| formula | symmetry | method | remark | result |
|---|---|---|---|---|
| In3ScSr2O8 | Cm | r2SCAN | doubtful | hole mass (harmonic mean over directions) 3.107 m_e |
| Sr2SI2 | P-3m1 | r2SCAN+D3(BJ) | - | hole mass (harmonic mean over directions) 0.749 m_e |
| AlAgHg2S4 | I-42m | PBEsol | doubtful | hole mass (harmonic mean over directions) 1.521 m_e |
| ZnCdTi4O10 | Amm2 | HSEsol | - | hole mass (harmonic mean over directions) 1.659 m_e; highest zone-centre vibration of the computed cell 1013 cm⁻¹; energy of mixing from ZnTi2O5 and CdTi2O5 in the Cmcm structure 8.375 meV/atom |